Relaxed structures from a DFT study of Ti substituting for Si at the Σ5 (210)[001] symmetric tilt grain boundary in fluorite NiSi2

They can include metastable forms and reference structures, such as a clean host or a free molecule. Learned potentials proposed many of the starting structures, and made any amorphous part.

A periodic cell (84 Ni and 168 Si atoms), relaxed in r2SCAN with the first 42 atoms held:
252
Lattice="10.7722 0 0 5.3861 12.0437 0 0 0 25.7388" pbc="T T T"
Si 12.147 4.046 0.102
Si 4.014 4.057 0.12
Ni 2.696 5.966 0.09
Si 9.455 10.068 0.102
Si 12.093 10.079 0.12
Ni 10.775 11.988 0.09
Si 9.263 4.115 0.163
Si 6.57 10.136 0.163
Si 6.797 3.93 0.279
Si 14.876 9.952 0.279
Ni 10.621 0.058 0.409
Ni 7.928 6.08 0.409
Si 1.195 1.73 1.262
Si 4.316 1.717 1.298
Si 9.155 1.817 1.287
Si 12.395 7.739 1.298
Si 6.462 7.84 1.287
Si 9.274 7.751 1.262
Ni 6.696 1.787 1.36
Ni 4.003 7.809 1.36
Ni 10.716 3.628 1.915
Ni 8.023 9.65 1.915
Ni 5.268 3.761 1.99
Ni 13.347 9.783 1.99
Si 3.988 5.501 23.761
Si 6.817 5.533 23.784
Si 9.336 5.643 23.813
Si 12.13 5.596 23.805
Si 12.068 11.523 23.761
Si 9.437 11.618 23.805
Si 14.896 11.555 23.784
Si 6.643 11.665 23.813
Ni 5.478 3.757 24.126
Ni 10.667 3.772 24.136
Ni 7.974 9.794 24.136
Ni 13.557 9.779 24.126
Si 9.615 1.795 24.716
Si 6.922 7.817 24.716
Si 6.573 1.77 24.83
Si 3.88 7.792 24.83
Si 2.765 2.062 25.245
Si 10.844 8.084 25.245
Si 12.138 5.444 2.303
Si 3.981 5.64 2.287
Si 9.442 11.468 2.308
Si 12.061 11.664 2.291
Si 6.717 5.473 2.421
Si 9.369 5.471 2.357
Si 6.676 11.494 2.357
Si 14.796 11.497 2.422
Ni 2.694 1.21 3.017
Ni 10.777 7.231 3.01
Ni 8.148 1.219 3.221
Ni 5.454 7.243 3.211
Si 6.708 2.99 3.598
Si 9.421 9.037 3.638
Si 14.792 9.018 3.592
Si 4.005 3.027 3.691
Si 9.45 3.015 3.738
Si 12.105 3.007 3.652
Si 6.75 9.045 3.725
Si 12.08 9.057 3.685
Ni 2.652 4.865 4.141
Ni 10.733 10.897 4.146
Ni 8.097 4.836 4.195
Ni 5.402 10.867 4.196
Si 1.376 0.59 4.841
Si 4.013 0.609 4.84
Si 9.455 6.608 4.824
Si 12.098 6.628 4.823
Si 6.725 0.587 4.88
Si 9.455 0.583 4.907
Si 4.024 6.607 4.855
Si 6.769 6.604 4.882
Ni 5.366 2.38 5.489
Ni 10.824 2.379 5.513
Ni 8.138 8.412 5.476
Ni 13.446 8.411 5.472
Si 4.015 4.213 5.984
Si 6.736 4.178 5.986
Si 9.437 4.196 6.012
Si 12.141 4.22 5.997
Si 6.752 10.227 6.003
Si 14.809 10.217 5.988
Si 9.444 10.255 5.996
Si 12.105 10.252 5.982
Ni 5.381 5.971 6.636
Ni 10.784 5.987 6.624
Ni 8.086 12.016 6.651
Ni 13.464 11.998 6.678
Si 6.735 7.774 7.206
Si 9.473 7.797 7.227
Si 9.441 1.737 7.273
Si 1.361 1.753 7.29
Si 4.051 1.771 7.304
Si 6.717 1.754 7.293
Si 4.033 7.776 7.251
Si 12.113 7.8 7.261
Ni 5.399 9.595 7.748
Ni 2.696 3.594 7.776
Ni 8.088 3.562 7.769
Ni 10.784 9.643 7.76
Si 6.726 5.329 8.407
Si 4.045 5.358 8.443
Si 9.448 5.351 8.419
Si 12.103 5.364 8.428
Si 6.748 11.384 8.442
Si 9.419 11.405 8.454
Si 12.139 11.386 8.5
Si 14.801 11.353 8.473
Ni 13.446 7.149 9.03
Ni 8.112 7.153 8.957
Ni 5.385 1.117 9.093
Ni 10.778 1.089 9.076
Si 6.754 8.957 9.527
Si 9.425 8.999 9.542
Si 1.351 2.946 9.584
Si 9.426 2.909 9.575
Si 4.033 8.985 9.598
Si 12.102 8.995 9.622
Si 4.043 2.98 9.671
Si 6.729 2.955 9.672
Ni 10.769 4.724 10.235
Ni 5.393 4.769 10.199
Ni 8.077 10.763 10.249
Ni 13.473 10.752 10.264
Si 6.754 6.52 10.676
Si 3.977 6.511 10.847
Si 4.088 0.498 10.931
Si 9.277 6.484 10.917
Si 12.154 6.508 10.857
Si 6.697 0.431 10.962
Si 9.477 0.407 10.96
Si 1.269 0.474 10.965
Ni 10.678 8.232 11.229
Ni 5.429 8.31 11.223
Ni 2.635 2.256 11.297
Ni 8.123 2.27 11.307
Si 9.19 4.259 11.863
Si 6.524 10.213 11.873
Si 12.239 4.227 11.961
Si 9.534 10.182 11.959
Si 13.342 9.958 12.356
Si 5.259 4.897 12.482
Ni 13.444 6.055 12.908
Ni 10.737 11.965 12.946
Si 9.577 1.921 13.04
Si 4.192 2.036 13.001
Si 6.608 1.992 13.006
Si 6.337 7.063 12.982
Si 12.117 7.944 12.986
Si 3.963 7.992 12.961
Si 1.264 2.072 13.152
Si 9.486 7.999 13.191
Ni 5.497 11.996 13.236
Ni 8.359 6.01 13.507
Si 6.917 4.272 14.128
Si 14.945 10.289 14.115
Si 9.714 4.182 14.188
Ni 12.153 4.217 14.236
Si 3.727 4.273 14.191
Si 6.947 10.126 14.164
Ni 9.4 10.11 14.209
Si 11.841 10.281 14.187
Ni 2.814 2.219 14.843
Ni 8.13 2.362 14.795
Ni 5.42 8.364 14.776
Ni 10.976 8.257 14.91
Si 4.097 0.324 15.084
Si 6.705 0.542 15.142
Si 9.485 0.531 15.218
Si 12.205 6.351 15.193
Si 4.004 6.583 15.238
Si 1.352 0.497 15.252
Si 6.831 6.561 15.33
Si 9.518 6.566 15.404
Ni 5.378 4.798 15.888
Ni 13.475 10.826 15.884
Ni 10.738 4.751 16.134
Ni 8.007 10.806 16.069
Si 1.397 2.984 16.479
Si 6.732 2.99 16.513
Si 4.043 9.008 16.518
Si 9.461 9.03 16.468
Si 4.072 2.962 16.561
Si 9.403 2.972 16.606
Si 6.712 8.989 16.582
Si 12.184 9.021 16.609
Ni 5.416 1.118 16.99
Ni 10.77 1.152 17.053
Ni 8.081 7.199 17.126
Ni 13.494 7.158 17.067
Si 4.065 5.394 17.716
Si 6.703 5.412 17.718
Si 9.424 11.443 17.731
Si 12.142 11.425 17.695
Si 14.79 11.44 17.704
Si 9.405 5.415 17.791
Si 12.139 5.413 17.783
Si 6.711 11.442 17.765
Ni 2.724 3.613 18.369
Ni 8.019 3.617 18.371
Ni 5.335 9.637 18.358
Ni 10.782 9.655 18.365
Si 4.068 1.776 18.85
Si 1.344 1.815 18.862
Si 6.7 1.776 18.858
Si 9.414 1.8 18.869
Si 4.024 7.805 18.89
Si 6.715 7.833 18.901
Si 12.126 7.813 18.881
Si 9.431 7.853 18.899
Ni 2.697 0.041 19.539
Ni 8.066 0.016 19.504
Ni 5.377 6.034 19.52
Ni 10.773 6.061 19.561
Si 6.712 4.247 20.146
Si 9.405 4.27 20.125
Si 6.721 10.295 20.113
Si 14.788 10.274 20.131
Si 4.029 4.237 20.172
Si 12.128 4.254 20.152
Si 9.428 10.283 20.152
Si 12.104 10.269 20.166
Ni 5.379 2.401 20.642
Ni 10.749 2.44 20.622
Ni 8.057 8.47 20.648
Ni 13.454 8.436 20.651
Si 6.736 0.633 21.308
Si 1.353 0.692 21.333
Si 9.401 0.654 21.296
Si 4.036 6.656 21.312
Si 6.715 6.675 21.305
Si 9.426 6.713 21.346
Si 4.005 0.665 21.367
Si 12.089 6.689 21.377
Ni 8.073 4.916 21.91
Ni 5.38 10.943 21.895
Ni 2.68 4.895 21.954
Ni 10.759 10.921 21.952
Si 6.742 3.048 22.427
Si 9.401 3.09 22.41
Si 6.702 9.119 22.416
Si 14.824 9.078 22.429
Si 4.046 3.042 22.509
Si 12.077 3.08 22.508
Si 9.388 9.108 22.516
Si 12.122 9.071 22.514
Ni 2.655 1.308 23.136
Ni 8.073 1.265 23.111
Ni 5.377 7.288 23.111
Ni 10.735 7.331 23.138

A slab (84 Ni, 167 Si and 1 Ti atoms), relaxed in r2SCAN with the first 42 atoms held:
252
Lattice="10.7722 0 0 5.3861 12.0437 0 0 0 38.74" pbc="T T F"
Si 4.012 5.509 17.195
Si 6.872 5.541 17.186
Si 9.374 5.605 17.165
Si 12.158 5.59 17.237
Si 12.091 11.531 17.195
Si 6.681 11.626 17.165
Si 9.465 11.612 17.237
Si 14.951 11.562 17.186
Ni 5.518 3.776 17.561
Ni 10.69 3.77 17.592
Ni 7.997 9.792 17.592
Ni 13.597 9.798 17.561
Si 9.658 1.778 18.172
Si 6.965 7.8 18.172
Si 6.601 1.78 18.279
Si 3.908 7.803 18.279
Si 2.777 2.06 18.673
Si 10.856 8.082 18.673
Si 12.164 4.05 19.293
Si 4.039 4.059 19.288
Ni 2.717 5.968 19.281
Si 9.471 10.072 19.293
Si 12.118 10.081 19.288
Ni 10.796 11.989 19.281
Si 9.286 4.133 19.361
Si 6.593 10.155 19.361
Si 6.804 3.947 19.474
Si 14.883 9.969 19.474
Ni 10.624 0.05 19.753
Ni 7.931 6.073 19.753
Si 1.223 1.742 20.458
Si 4.324 1.721 20.476
Ni 6.716 1.801 20.549
Si 9.167 1.834 20.487
Si 12.403 7.743 20.476
Ni 4.023 7.823 20.549
Si 9.302 7.764 20.458
Si 6.474 7.856 20.487
Ni 10.736 3.636 21.116
Ni 8.043 9.658 21.116
Ni 5.267 3.76 21.173
Ni 13.346 9.782 21.173
Si 9.517 1.737 6.508
Si 6.821 7.757 6.506
Si 1.121 2.016 6.763
Si 9.195 8.043 6.766
Ni 8.138 5.953 7.137
Ni 5.445 11.973 7.137
Si 9.698 4.136 7.478
Si 6.624 4.195 7.548
Si 7.008 10.155 7.477
Si 14.701 10.217 7.548
Si 4.1 4.177 7.63
Si 12.178 10.199 7.631
Ni 12.172 4.109 7.698
Ni 9.484 10.134 7.699
Ni 8.037 2.37 8.142
Ni 5.342 8.392 8.142
Ni 2.887 2.253 8.203
Ni 10.965 8.274 8.203
Si 12.219 6.391 8.549
Si 4.14 0.37 8.55
Si 6.697 0.511 8.59
Si 4.003 6.532 8.589
Si 1.442 0.54 8.798
Si 9.409 0.557 8.764
Si 6.715 6.579 8.765
Si 9.521 6.562 8.798
Ni 5.394 4.839 9.513
Ni 10.762 4.781 9.516
Ni 8.07 10.803 9.516
Ni 13.472 10.861 9.513
Si 1.409 3.006 9.841
Si 9.489 9.028 9.842
Si 6.738 3.006 9.899
Si 9.412 2.984 9.894
Si 4.044 9.028 9.899
Si 6.719 9.005 9.894
Si 4.094 2.991 9.952
Si 12.172 9.012 9.952
Ni 5.423 1.168 10.508
Ni 13.502 7.19 10.507
Ni 10.792 1.21 10.558
Ni 8.099 7.232 10.558
Si 4.044 5.434 11.185
Si 6.761 5.442 11.184
Si 9.428 5.426 11.175
Si 12.161 5.429 11.155
Si 6.735 11.448 11.174
Si 9.468 11.451 11.155
Si 12.123 11.456 11.185
Si 14.84 11.464 11.184
Ni 8.085 3.612 11.747
Ni 5.392 9.634 11.747
Ni 2.723 3.621 11.785
Ni 10.803 9.643 11.785
Si 1.362 1.839 12.322
Si 4.072 1.803 12.291
Si 6.748 1.8 12.296
Si 9.443 1.827 12.323
Si 4.055 7.822 12.296
Si 6.75 7.848 12.322
Si 12.151 7.824 12.291
Si 9.441 7.861 12.322
Ni 2.72 0.042 12.957
Ni 8.093 0.036 12.978
Ni 5.399 6.058 12.978
Ni 10.799 6.064 12.957
Si 6.737 4.248 13.523
Si 9.454 4.26 13.517
Si 6.761 10.282 13.517
Si 14.816 10.27 13.523
Si 4.058 4.247 13.581
Si 12.136 4.255 13.565
Si 9.444 10.277 13.565
Si 12.137 10.269 13.581
Ni 5.41 2.419 14.077
Ni 10.777 2.451 14.102
Ni 13.49 8.44 14.076
Ni 8.084 8.473 14.102
Si 1.379 0.691 14.747
Si 9.43 0.666 14.745
Si 6.737 6.687 14.745
Si 9.458 6.713 14.747
Si 6.757 0.647 14.756
Si 4.039 0.672 14.777
Si 4.064 6.668 14.756
Si 12.119 6.694 14.778
Ni 8.098 4.904 15.271
Ni 5.405 10.926 15.271
Ni 2.702 4.897 15.37
Ni 10.781 10.919 15.37
Si 4.079 3.053 15.94
Si 6.773 3.056 15.857
Si 9.422 3.098 15.859
Si 4.08 9.078 15.857
Si 6.729 9.12 15.859
Si 12.159 9.075 15.94
Si 12.105 3.087 15.955
Si 9.412 9.109 15.955
Ni 2.688 1.305 16.555
Ni 8.096 1.273 16.566
Ni 5.403 7.295 16.566
Ni 10.767 7.327 16.555
Si 12.159 5.448 21.514
Si 4.002 5.648 21.487
Si 9.463 11.472 21.506
Si 12.083 11.671 21.483
Si 9.381 5.471 21.584
Si 6.692 11.494 21.583
Si 6.711 5.464 21.664
Si 14.791 11.485 21.664
Ni 2.717 1.22 22.187
Ni 10.793 7.236 22.195
Ni 8.159 1.227 22.431
Ni 5.465 7.248 22.429
Si 1.359 3.013 22.841
Si 6.72 3.005 22.782
Si 9.435 9.031 22.843
Si 14.803 9.027 22.778
Si 4.019 3.034 22.882
Si 9.461 3.03 22.932
Si 6.77 9.046 22.935
Si 12.096 9.053 22.874
Ni 8.097 4.834 23.435
Ni 2.678 4.865 23.373
Ni 5.413 10.855 23.434
Ni 10.753 10.892 23.355
Si 1.387 0.603 24.003
Si 4.037 0.623 23.994
Si 9.463 6.617 24.014
Si 12.117 6.639 24.005
Si 6.742 0.585 24.086
Si 9.476 0.588 24.115
Si 4.052 6.606 24.089
Si 6.774 6.61 24.122
Ni 5.388 2.39 24.643
Ni 13.469 8.415 24.636
Ni 10.851 2.394 24.687
Ni 8.155 8.412 24.696
Si 4.057 4.218 25.219
Si 6.737 4.181 25.23
Si 9.457 4.195 25.231
Si 12.167 4.218 25.229
Si 6.767 10.218 25.233
Si 9.464 10.25 25.209
Si 12.133 10.236 25.184
Si 14.825 10.196 25.223
Ni 10.8 6 25.782
Ni 8.103 12.039 25.768
Ni 5.4 5.97 25.901
Ni 13.485 11.989 25.891
Si 4.082 1.769 26.448
Si 6.751 1.78 26.448
Si 9.45 1.761 26.445
Si 4.034 7.774 26.443
Si 12.141 7.789 26.433
Si 1.398 1.765 26.463
Si 6.761 7.771 26.465
Si 9.477 7.779 26.469
Ni 2.761 3.58 27.02
Ni 8.1 3.559 26.995
Ni 5.406 9.566 27.001
Ni 10.818 9.614 26.98
Si 9.487 11.433 27.541
Si 9.421 5.388 27.578
Si 12.145 5.375 27.582
Si 6.752 11.403 27.572
Si 6.741 5.346 27.72
Si 14.834 11.343 27.701
Si 12.174 11.361 27.701
Si 4.063 5.404 27.779
Ni 10.787 1.113 28.186
Ni 5.448 1.152 28.215
Ni 8.112 7.156 28.217
Ni 13.444 7.175 28.205
Si 1.34 2.936 28.781
Si 9.433 2.909 28.839
Si 6.818 8.995 28.819
Si 9.455 8.969 28.817
Si 4.07 2.944 28.897
Si 6.769 2.98 28.925
Si 4.093 8.898 28.857
Si 12.107 8.964 28.853
Ni 10.757 4.739 29.233
Ni 8.155 10.813 29.193
Ni 5.404 4.734 29.463
Ni 13.531 10.705 29.483
Si 4.03 0.506 29.982
Si 6.831 0.513 30.028
Si 12.085 6.463 30.003
Si 9.507 0.527 30.084
Si 6.754 6.585 30.083
Si 1.234 0.395 30.249
Si 9.313 6.446 30.249
Ni 2.575 2.23 30.537
Ti 4.003 6.633 30.453
Ni 8.152 2.32 30.604
Ni 10.722 8.287 30.58
Ni 5.608 8.521 30.602
Si 11.911 3.955 31.125
Si 9.486 4.127 31.166
Si 6.967 10.22 31.175
Si 9.36 10.154 31.168
Si 4.065 3.964 31.281
Si 14.403 9.279 31.295
Si 12.069 10.086 31.286
Ni 10.794 11.942 31.645
Ni 13.244 5.558 31.878
Si 6.442 1.979 32.037
Si 12.677 7.758 32.012
Si 4.085 1.701 32.278

A slab (84 Ni, 167 Si and 1 Ti atoms), relaxed in r2SCAN with the first 42 atoms held:
252
Lattice="10.7722 0 0 5.3861 12.0437 0 0 0 38.74" pbc="T T F"
Si 4.012 5.509 17.195
Si 6.872 5.541 17.186
Si 9.374 5.605 17.165
Si 12.158 5.59 17.237
Si 12.091 11.531 17.195
Si 6.681 11.626 17.165
Si 9.465 11.612 17.237
Si 14.951 11.562 17.186
Ni 5.518 3.776 17.561
Ni 10.69 3.77 17.592
Ni 7.997 9.792 17.592
Ni 13.597 9.798 17.561
Si 9.658 1.778 18.172
Si 6.965 7.8 18.172
Si 6.601 1.78 18.279
Si 3.908 7.803 18.279
Si 2.777 2.06 18.673
Si 10.856 8.082 18.673
Si 12.164 4.05 19.293
Si 4.039 4.059 19.288
Ni 2.717 5.968 19.281
Si 9.471 10.072 19.293
Si 12.118 10.081 19.288
Ni 10.796 11.989 19.281
Si 9.286 4.133 19.361
Si 6.593 10.155 19.361
Si 6.804 3.947 19.474
Si 14.883 9.969 19.474
Ni 10.624 0.05 19.753
Ni 7.931 6.073 19.753
Si 1.223 1.742 20.458
Si 4.324 1.721 20.476
Ni 6.716 1.801 20.549
Si 9.167 1.834 20.487
Si 12.403 7.743 20.476
Ni 4.023 7.823 20.549
Si 9.302 7.764 20.458
Si 6.474 7.856 20.487
Ni 10.736 3.636 21.116
Ni 8.043 9.658 21.116
Ni 5.267 3.76 21.173
Ni 13.346 9.782 21.173
Si 6.755 7.821 6.434
Si 1.454 1.613 6.522
Si 9.858 1.939 6.683
Si 9.093 8.264 6.755
Ni 8.137 6.127 7.079
Ni 5.491 11.874 7.075
Si 7.122 10.157 7.441
Ni 11.563 3.528 7.521
Si 9.44 4.269 7.532
Si 14.63 10.247 7.53
Si 6.885 4.257 7.578
Si 12.127 10.308 7.634
Ni 9.517 10.291 7.705
Ni 5.366 8.527 8.106
Ni 8.129 2.375 8.188
Ni 10.877 8.423 8.199
Ni 2.752 2.197 8.266
Si 12.093 6.648 8.514
Si 4.117 0.413 8.615
Si 6.739 0.547 8.632
Si 4.151 6.71 8.588
Si 9.444 0.504 8.739
Si 6.718 6.665 8.727
Si 1.358 0.478 8.816
Si 9.508 6.654 8.774
Ti 2.72 4.745 9.024
Ni 5.464 4.835 9.363
Ni 10.755 4.841 9.452
Ni 8.058 10.814 9.547
Ni 13.47 10.849 9.527
Si 11.99 2.902 9.808
Si 4.2 2.907 9.85
Si 6.765 2.999 9.905
Si 4.048 9.038 9.889
Si 6.72 9.033 9.906
Si 9.47 9.077 9.899
Si 9.423 3.016 9.954
Si 12.165 9.018 9.951
Ni 5.453 1.153 10.529
Ni 8.087 7.243 10.547
Ni 13.523 7.199 10.518
Ni 10.743 1.179 10.597
Si 4.118 5.438 11.146
Si 6.76 5.429 11.129
Si 9.419 5.439 11.154
Si 12.105 5.471 11.178
Si 6.723 11.449 11.204
Si 9.473 11.457 11.174
Si 12.138 11.451 11.209
Si 14.811 11.451 11.213
Ni 2.717 3.651 11.711
Ni 8.077 3.626 11.764
Ni 5.383 9.634 11.753
Ni 10.812 9.643 11.798
Si 4.062 1.828 12.267
Si 6.75 1.807 12.314
Si 1.37 1.852 12.315
Si 4.053 7.831 12.307
Si 12.164 7.832 12.299
Si 6.745 7.854 12.317
Si 9.43 7.87 12.317
Si 9.421 1.826 12.351
Ni 5.403 6.048 12.942
Ni 8.082 0.041 13.005
Ni 2.726 0.059 12.963
Ni 10.784 6.075 12.953
Si 6.735 4.253 13.531
Si 9.449 4.27 13.518
Si 12.143 4.26 13.54
Si 6.762 10.292 13.519
Si 14.811 10.273 13.536
Si 4.045 4.245 13.55
Si 9.446 10.286 13.576
Si 12.133 10.271 13.601
Ni 5.392 2.429 14.07
Ni 10.787 2.463 14.096
Ni 13.489 8.442 14.088
Ni 8.079 8.479 14.097
Si 4.063 6.664 14.739
Si 6.739 6.684 14.729
Si 1.382 0.7 14.751
Si 4.038 0.678 14.786
Si 6.741 0.654 14.765
Si 9.434 0.676 14.753
Si 9.452 6.72 14.751
Si 12.116 6.694 14.776
Ni 8.099 4.91 15.276
Ni 5.406 10.933 15.271
Ni 2.704 4.895 15.354
Ni 10.776 10.92 15.382
Si 4.074 3.056 15.942
Si 6.768 3.062 15.852
Si 9.425 3.102 15.857
Si 4.082 9.079 15.86
Si 6.727 9.125 15.859
Si 12.158 9.075 15.947
Si 12.109 3.089 15.957
Si 9.409 9.107 15.958
Ni 5.406 7.291 16.549
Ni 2.686 1.305 16.561
Ni 8.093 1.28 16.564
Ni 10.767 7.326 16.554
Si 12.157 5.448 21.507
Si 4.002 5.647 21.487
Si 9.464 11.471 21.507
Si 12.082 11.67 21.487
Si 9.384 5.471 21.585
Si 6.691 11.494 21.585
Si 6.712 5.463 21.666
Si 14.791 11.486 21.665
Ni 2.716 1.215 22.197
Ni 10.795 7.237 22.195
Ni 8.157 1.229 22.425
Ni 5.465 7.251 22.424
Si 1.356 3.011 22.842
Si 6.722 3.005 22.782
Si 9.435 9.033 22.842
Si 14.801 9.027 22.782
Si 4.016 3.033 22.877
Si 9.463 3.026 22.933
Si 6.77 9.049 22.934
Si 12.095 9.055 22.877
Ni 8.105 4.832 23.441
Ni 2.672 4.867 23.364
Ni 5.411 10.854 23.442
Ni 10.752 10.889 23.364
Si 1.389 0.596 24.016
Si 4.038 0.62 24.006
Si 9.468 6.618 24.016
Si 12.117 6.642 24.006
Si 6.737 0.591 24.079
Si 9.473 0.592 24.11
Si 4.044 6.613 24.078
Si 6.78 6.614 24.109
Ni 5.387 2.395 24.643
Ni 13.466 8.417 24.643
Ni 10.851 2.389 24.69
Ni 8.158 8.411 24.69
Si 4.049 4.213 25.195
Si 6.74 4.181 25.232
Si 9.461 4.192 25.241
Si 12.161 4.219 25.221
Si 6.768 10.214 25.241
Si 9.468 10.241 25.221
Si 12.128 10.235 25.195
Si 14.819 10.203 25.232
Ni 10.803 6.005 25.789
Ni 8.11 12.027 25.79
Ni 5.393 5.979 25.868
Ni 13.472 12.001 25.869
Si 4.073 1.77 26.445
Si 12.152 7.792 26.445
Si 1.395 1.758 26.468
Si 6.738 1.777 26.458
Si 9.444 1.757 26.452
Si 4.044 7.799 26.458
Si 6.751 7.778 26.451
Si 9.474 7.78 26.468
Ni 2.747 3.578 27.003
Ni 8.097 3.551 27.009
Ni 5.404 9.573 27.009
Ni 10.826 9.599 27.003
Si 9.424 5.382 27.587
Si 12.163 5.387 27.581
Si 6.731 11.403 27.587
Si 9.47 11.409 27.581
Si 6.749 5.34 27.677
Si 4.069 5.363 27.678
Si 12.148 11.385 27.678
Si 14.828 11.362 27.677
Ni 10.785 1.121 28.191
Ni 5.409 1.16 28.22
Ni 8.092 7.143 28.191
Ni 13.489 7.181 28.22
Si 1.338 2.937 28.802
Si 9.417 8.959 28.802
Si 4.052 2.944 28.889
Si 9.452 2.913 28.852
Si 6.759 8.935 28.852
Si 12.131 8.966 28.889
Si 6.771 2.968 28.96
Si 4.078 8.989 28.96
Ni 10.788 4.752 29.221
Ni 8.095 10.774 29.221
Ni 5.403 4.743 29.411
Ni 13.482 10.765 29.411
Si 3.986 0.491 29.996
Si 6.826 0.53 30.021
Si 12.065 6.513 29.995
Si 4.133 6.552 30.021
Si 9.499 0.491 30.105
Si 6.806 6.513 30.104
Si 1.239 0.383 30.211
Si 9.318 6.405 30.211
Ni 2.582 2.254 30.549
Ni 10.661 8.276 30.549
Ni 8.194 2.324 30.626
Ni 5.501 8.346 30.626
Si 9.597 4.1 31.179
Si 12.043 4.115 31.161
Si 6.904 10.122 31.179
Si 9.35 10.137 31.161
Si 4.048 4.041 31.253
Si 12.128 10.062 31.254
Ni 2.701 5.904 31.626
Ni 10.78 11.925 31.626
Si 6.53 1.871 32.075
Si 3.836 7.894 32.074
Si 4.158 1.776 32.236
Si 12.235 7.797 32.237
